First-principles data

crystal & space group & system & method & remark & result \\
\hline
amorphous In-Ga-Zn-O (In:Ga:Zn = 5:1:3) & - & O atom (bonded to 3 In; 2.99 Å from the defect) at an O vacancy holding one H (charge -1; as H on metal; the missing O was bonded to 1 Ga and 2 Zn; nearest metals Zn at 2.0 Å, Zn at 2.0 Å, Ga at 2.1 Å, In at 2.6 Å and Ga at 3.3 Å) & r²SCAN & such values missed their lab check; a learned potential made the glass; metals trap two of the electrons, and in HSE06 such forms are almost never as stable as charge +1 & ¹⁷O NMR quadrupolar coupling parameter C_Q 5.53 MHz; electric field gradient asymmetry parameter 0.10 \\
diamond cubic Si & Fd-3m & interstitial As, net spin 0 μB at charge +1 and 1 μB at charge 0 & HSE & - & total mass-weighted distortion ΔQ (+1/0) 6.93 amu^½ Å; maximum ionic displacement between the +1 and 0 charge states 0.65 Å \\
perovskite compound SrTiO$_{3}$ & - & (110) film clamped to the lattice of CaRuO3, space group Imma, pseudocubic axes a ≤ b, single domain at 0 K and fixed strain & LDA & the same calculation in r2SCAN+rVV10 missed its lab check; functionals disagree over twofold along one direction; functionals disagree on whether it's polar; omits the quantum motion that keeps real SrTiO3 non-polar & isotropic average of the static dielectric tensor 318; zero-frequency dielectric constant for E ⊥ film plane 434; static k-value in the a direction 423; static permittivity in the b direction 435; static relative permittivity along the c axis 96.2 \\
a shorted capacitor of wurtzite GaN (0001) between Ti-ended TiB2(0001) electrodes & - & 8 cation planes thick, AlB2-type TiB2 strained to fit the film, abrupt single-domain model & LDA on r2SCAN+rVV10 geometries & the same calculation in r2SCAN+rVV10 missed its lab check; the electrode is strained by up to 5.2%; carriers spilled into the film in r2SCAN+rVV10, so barriers and fields reflect a pinned band edge, not the interface; includes any change in the interface's bonding & change in electron barrier height on polarisation reversal (pointing away from the electrode minus towards it) -0.83 eV \\
amorphous In2O3 & - & In atom (bonded to 6 O; 3.47 Å from the defect) at interstitial H (charge +1; as a hydroxyl; nearest metals In at 2.7 Å, In at 2.7 Å, In at 2.8 Å, In at 3.1 Å and In at 3.3 Å) & LAK on r2SCAN geometries & such values missed their lab check, which had only other elements; a learned potential made the glass; includes a lasting rearrangement of the glass & C_Q (e²qQ/h) of ¹¹⁵In -312 MHz \\
electron-attachment-induced cleavage of vapor-phase WOCl$_{3}$ into neutral WCl$_{3}$ and the atomic oxygen anion & - & - & B2GP-PLYP-D3(BJ)//ωB97X-D3(BJ) & not checked against measurements & thermodynamic threshold energy at 0 K 5.90 eV \\
alpha-quartz silica & - & Re atom occupying a Si lattice site (Re$_\text{Si}$), charge -1, spin 2, about C2 symmetry, nucleus: O with 1 Si at 1.57 Å and 1 Re at 1.95 Å, 1.95 Å from the atom with the most spin, mean of 2 alike & HSE & the ground state is unsure & ¹⁷O principal hyperfine coupling constant (smallest in magnitude) 0.28 MHz; ¹⁷O principal hyperfine coupling constant (middle by magnitude) -5.14 MHz; largest-magnitude principal value of the ¹⁷O hyperfine tensor -8.60 MHz; core spin-polarisation contribution to A$_{iso}$(¹⁷O) 3.14 MHz \\
amorphous In-Ga-Zn oxide (In:Ga:Zn = 10:1:1) & - & O atom (neighbours In at 2.17 Å (which has 5 O), In at 2.18 Å (7 O), In at 2.23 Å (5 O), In at 2.32 Å (6 O); 2.79 Å from the defect) at an O vacancy holding one H (charge +1; as H on metal; the missing O was bonded to 3 In; nearest metals In at 2.1 Å, In at 2.2 Å, In at 2.3 Å, In at 3.5 Å and In at 3.8 Å) & LAK ΔSCF on r2SCAN geometries & not checked against measurements; a learned potential made the glass; without the cell's charged background, about 0.2 eV higher per unit of positive charge & O 1s core-level binding energy shift relative to the O average in the defect-free film 0.13 eV \\
single gas-phase pair of neutral Cl and Zn atoms & - & state: lowest found, energy reference: free atoms & scalar-relativistic CCSD(T) & not checked against measurements & energy relative to the separated atoms at R = 0.5 Å 990.6 eV; energy relative to the separated atoms at R = 0.6 Å 542.9 eV; energy relative to the separated atoms at R = 0.7 Å 301.2 eV; energy relative to the separated atoms at R = 0.8 Å 176.9 eV; energy relative to the separated atoms at R = 0.9 Å 109.7 eV; energy relative to the separated atoms at R = 1 Å 70.45 eV \\
amorphous In-Ga-Zn-O (In:Ga:Zn = 5:1:6) & - & In atom (neighbours O at 2.07, 2.14, 2.19, 2.21, 2.22 and 2.42 Å; nearest metal Zn at 2.93 Å; 5.64 Å from the defect) at an O vacancy (charge +1; the missing O was bonded to 2 In and 2 Zn; nearest metals In at 2.0 Å, Zn at 2.1 Å, In at 2.2 Å, Zn at 2.6 Å and Ga at 3.6 Å) & LAK on r2SCAN geometries & not checked against measurements; a learned potential made the glass; the isotropic part lacks core polarization; this form is never the stable one in HSE06 & isotropic hyperfine parameter a for In-115 33.9 MHz; weakest principal hyperfine coupling to the indium-115 nucleus 30.8 MHz; ¹¹⁵In HFCC (intermediate-magnitude principal component) 31.1 MHz; ¹¹⁵In hyperfine interaction along the principal axis of strongest coupling 39.8 MHz \\
the gas-phase reaction GaEt3 + H2O → GaEt2(OH) + C2H6 & - & - & r2SCAN-D4//PBE0-D3(BJ) & not checked against measurements & ΔH$_{rxn}$ at 298 K -95.8 kJ/mol \\
tetragonal (P42/nmc) HfO2 with Cd on 9.38% of the cation sites and compensating vacancies on 4.69% of the O sites & - & stress-free, one quasi-random Hf29Cd3O61 cell & HSE & not checked against measurements; the tetragonal cell is distorted, and is tetragonal only on average & mean optical dielectric constant 4.35 \\
Ru(C$_{6}$H$_{6}$)* → Ru* + C$_{6}$H$_{6}$* on the Ru(0001) surface & - & - & r2SCAN+rVV10//rev-vdW-DF2 & the same calculation in rev-vdW-DF2 missed its lab check; DFT didn't follow the whole path & reaction barrier measured from the adsorbed reactant 0.64 eV \\
initially clean (100) surface of TiN after 5.6 N per nm² have each been replaced by 3 F & - & 0.71 nm² surface cell & r2SCAN+rVV10 & a rebuilt layer, which a real surface needn't reach & mean Bader charge before the modification, lifted surface Ti bonded to 5 F of the added atoms 1.84 e; final mean Bader charge on lifted surface Ti with 5 bonds to added F 2.10 e \\
BuOH adsorbed on bare Mo(110) & - & adsorbed without dissociation, 0.89/nm² & vdW-DF2 & the same calculation in r2SCAN+rVV10 missed its lab check & adsorption energy (negative if bound) -0.86 eV \\
gaseous NiF(acac) & - & name: (acetylacetonato)fluoronickel & r2SCAN-D4//ωB97X-D3(BJ) & not checked against measurements; a ground state's spin is unsure & adiabatic ionization energy 8.73 eV \\
amorphous Al2O3 with 7.2 OH per nm² & - & reaction Mo(CO)6 → Mo(CO)5* + CO at a full inhibitor layer of butylamine (bound by BuNH2 + OH* → C4H10N* + H2O; 3.6 per nm²), 1.11 nm² cell & optB88-vdW//r2SCAN+rVV10 & not checked against measurements; one patch of a glass that a learned potential made; the separated products may be too high; the slab has a lower form & E(separated products) − E(separated reactants) 0.61 eV \\
single gas-phase pair of neutral Tc and Pd atoms & - & lowest electronic state found, head-on collision, vs. center-of-mass energy & scalar-relativistic r2SCAN & not checked against measurements; r2SCAN's free Tc atom has a configuration that isn't the lowest in CCSD(T) & distance of closest approach at 1 eV 1.829 Å; distance of closest approach at 3 eV 1.752 Å; distance of closest approach at 10 eV 1.594 Å; distance of closest approach at 30 eV 1.380 Å; distance of closest approach at 100 eV 1.135 Å; distance of closest approach at 300 eV 0.914 Å \\
CHNH$_{2}$(ads) → CHNH(ads) + H(ads) on TiSi(210) (Si termination, b < c < a setting) & - & - & optB88-vdW//rev-vdW-DF2 & the same calculation in rev-vdW-DF2 missed its lab check & reaction barrier measured from the adsorbed reactant 1.29 eV \\
bare Si(001)-2×1 in a supercell containing four dimers & - & neutral Sn atom on Si's site, 1.18 nm² surface cell & rev-vdW-DF2//r2SCAN+rVV10 & r2SCAN+rVV10 missed its lab check & E$_{seg}$, 9th → 6th layer (negative if favorable) -0.02 eV \\
clean Cu(111) & - & reaction HfCp(NMe2)3 → C11H22HfN3* + H* (by C-H scission; HfCp(NMe2)3 = (cyclopentadienyl)tris(dimethylamido)hafnium) at a full inhibitor layer of 1-octanethiol (bound by OctSH → C8H17S* + ½ H2; 6.1 per nm²), less one molecule per cell,, in-plane cell area 1.48 nm², pressure of the gas 10 Pa & transition-state theory on optB88-vdW//r2SCAN+rVV10 & not checked against measurements; a lower path may exist; a surface atom is drawn up, over an unknown barrier; from a constrained structure, not a true saddle; the final products' energy is unknown; with estimated vibrations & log10 of the net rate per site in s⁻¹ at 150 °C, ignoring competing reactions -57.6; log10 of the net rate per site in s⁻¹ at 250 °C, ignoring competing reactions -47.1; log10 of the net rate per site in s⁻¹ at 350 °C, ignoring competing reactions -39.9 \\
gas-phase reaction MgCp(NH2) → MgCp + NH2 & - & - & CCSD(T)//PBE0-D3(BJ) & not checked against measurements & enthalpy of bond dissociation at 298 K 349.1 kJ/mol \\
H/Ge(110) (H-capped everywhere but the reacting site) & - & band of the bend of SiH bonded to two Cl and Ge (the lower in wavenumber of 2 such; one mode per cell) at the reacting site after the step SiH2Cl2(g) → SiHCl2* + H* (at two bonded surface atoms (bare Ge and bare Ge)), cell area 1.4 nm² & rev-vdW-DF2 & not checked against measurements; the product may have lower forms & infrared intensity per cell for polarization perpendicular to the surface 63 km/mol \\
rutile TiO$_{2}$ with 2 Al_Ti and 1 V_O per 8-f.u. cell & - & lowest-energy configuration found, (100) film under -2% biaxial strain, space group P1, ideal rutile axes & r2SCAN+rVV10 & not checked against measurements; undoped rutile TiO2 comes out much too soft; includes local shifts around the defects & average polar shift of Ti in the a direction 0.036 Å; average b-axis polar displacement of titanium atoms 0.030 Å; average polar displacement of Ti along c 0.035 Å; P$_{ionic}$ from formal oxidation states 10.9 μC/cm² \\